Calculated properties

The ligand transfer O* + BF3 → O-BF2* + F*, which hands F to a top Al atom (originally bonded to 3 O) on bare α-Al2O3(0001) (1.37 nm² cell) was studied in HSE06-D3(BJ)//r2SCAN+rVV10 (remark: not checked against measurements; other bonds change too), where its reaction energy relative to the separated reactants equals -2.36 eV.
Within rev-vdW-DF2, the reaction HfH(cyclo[CCHCHCHCH])CpCl* → Hf(cyclo[CCHCHCHCH])CpCl* + H* on Hf/N-terminated HfN(100) (remark: this method puts whole depositions too far uphill) is found to have a ΔE of reaction with adsorbates at infinite separation of 0.47 eV.
Within rev-vdW-DF2, SiH$_{3}$Cl* dissociating to SiH$_{2}$Cl* + H* on Ni/Si-terminated NiSi(111) at 1.9 acac/nm² (1.54 nm² cell, acac: acetylacetonate) (remark: not checked against measurements) is found to have a ΔE of reaction with adsorbates at infinite separation of -0.92 eV.
Within r2SCAN+rVV10//rev-vdW-DF2, the reaction CH3CH2I* → C2H5* + I* on Ir(111) precovered with 1.9 (MeCp) per nm² (1.61 nm² cell) (remark: not checked against measurements) is found to have a ΔE of reaction with adsorbates at infinite separation of -1.40 eV.
Within rev-vdW-DF2, splitting of AlH(N(CH$_{3}$)$_{3}$)* into AlH* and N(CH$_{3}$)$_{3}$* on the Al/Ru termination of RuAl(110) (remark: this method puts whole depositions too far uphill) is found to have a ΔE of reaction with adsorbates at infinite separation of 0.41 eV.
the reaction Ti(CH3CH(CH3)O)* → Ti(CH3C(CH3)O)* + H* on Si/Ti-terminated Ti5Si3(0001) was studied in RPBE//rev-vdW-DF2 (remark: this method puts whole depositions too far uphill; the program warned about an electronic state), where its ΔE of reaction with adsorbates at infinite separation equals -0.48 eV.
the reaction CH3C(N)NCH2O* + O* → CH3C(N)NCHO* + OH* on Cu(111) was studied in optB88-vdW//rev-vdW-DF2 (remark: not checked against measurements), where its ΔE of reaction with adsorbates at infinite separation equals -0.93 eV.
The reaction Si-C + CH3OH → Si-OCH3 + H-C of one molecule with one Si-C bond in amorphous SiBCN with 8% H (modelled as Si28B24N54C8H10) (at one 1.77 Å bond picked for a low product, with the attacked Si bonded to 2 N and 1 C, and the leaving C to 1 B and 2 Si at angles of 110° and 117° to the bond) was studied in r2SCAN+rVV10 (remark: this method missed its lab check on reaction energies; the glass is a bond-switching model; other bonds change too; this glass's gap and easiest reactions may be those of defects; the molecule splits at another bond first; the attacked bond doesn't fully break), where its overall reaction energy from the free gas molecule and guest-free glass to the product (negative if downhill) equals -3.07 eV.
The reaction Ga(C2H5)2* → GaC2H5* + H* + C2H4(g) (β-hydride elimination; the group's β H atom goes to a surface As atom that is two bonds from its site) at a threefold atom at the trench's edge and the dimer atom that it bears (Ga-H and As-Ga(C2H5)2) on β2 phase of the otherwise clean GaAs(001)-(2×4) surface (2.55 nm² cell) was studied in RPBE//r2SCAN+rVV10 (remark: not checked against measurements; the initial surface has a lower form), where its ΔE to the non-interacting products (reaction energy) equals 1.80 eV and its surface reaction energy excluding product desorption equals 1.73 eV.
The reaction SiHCl2* → SiCl2* + H* (decomposition of an adsorbed fragment; the group's H moves to a surface Ge atom that is two bonds from its site, and its Si atom bonds to a surface Ge atom that is two bonds from its site) at the two atoms of one dimer (Ge-SiHCl2 and Ge-H) on otherwise adsorbate-free Ge(001)-(2×1) (2.56 nm² cell) was studied in rev-vdW-DF2//r2SCAN+rVV10 (remark: not checked against measurements; a state with two lone dangling bonds may have a lower, spin-polarized form), where its reaction energy, E(products) − E(reactants) equals 0.35 eV.
Within r2SCAN+rVV10//rev-vdW-DF2, the surface reaction C5H5* → cyclo[CCHCHCHCH]* + H* over Pt(111) (remark: not checked against measurements) is found to have a ΔE of reaction with adsorbates at infinite separation of 0.66 eV.
the reaction AlHF* → AlF* + H* on Al-terminated D023-ZrAl$_{3}$(110) was studied in r2SCAN+rVV10//rev-vdW-DF2 (remark: this method puts whole depositions too far uphill), where its ΔE of reaction with adsorbates at infinite separation equals 0.14 eV.
The ligand transfer F* + HCOOH → HCOO* + HF, which hands HCOO to a top Al atom (originally bonded to 4 F and 2 O) on amorphous AlOF (1.39 nm² cell) was studied in ωB97M-V//r2SCAN+rVV10 (remark: not checked against measurements; one site of one small amorphous model; other bonds change too; the product has a lower form; the starting site has a lower form), where its net reaction energy including product desorption, relative to the separated reactants equals 1.35 eV and its desorption energy of the volatile product equals 1.62 eV.
Within r2SCAN+rVV10, the etch step ClF3(g) → ClF (on 1 N) + 2 F (each on 1 Ga) (ClF3 breaking its Cl-F bond) on bare GaN(10-10) (0.99 nm² cell) (remark: not checked against measurements; the path was followed in a higher electronic state) is found to have a product energy relative to the separated reactants of -5.02 eV.
The reaction O-H* + O-GeI3* → (O)2GeI2* + HI (later ligand exchange; following O-H* + GeI4 → O-GeI3* + HI; the grafted Ge is bonded to one O of the surface) on amorphous SiO$_{2}$ surface bearing 4.1 OH groups per nm² (1.45 nm² cell) was studied in rev-vdW-DF2//r2SCAN+rVV10 (remark: not checked against measurements; one patch of a glass that a learned potential made), where its ΔE to the non-interacting products (reaction energy) equals 1.07 eV, its surface reaction energy excluding product desorption equals 0.78 eV and its desorption energy of the gas-phase product equals 0.29 eV.
The reaction Si-C + H2S → Si-SH + H-C of one molecule with one Si-C bond in hydrogen-free silicon oxycarbide glass with 9 atomic percent carbon (simulated as Si$_{42}$C$_{10}$O$_{64}$) (at one 1.97 Å bond picked for a low product, with the attacked Si bonded to 3 O and 1 C, and the leaving C to 4 Si at angles of 100°, 110° and 111° to the bond) was studied in rev-vdW-DF2 on r2SCAN+rVV10 geometries (remark: the same calculation in r2SCAN+rVV10 missed its lab check on reaction energies; the glass is a bond-switching model), where its overall reaction energy from the free gas molecule and guest-free glass to the product (negative if downhill) equals -1.83 eV.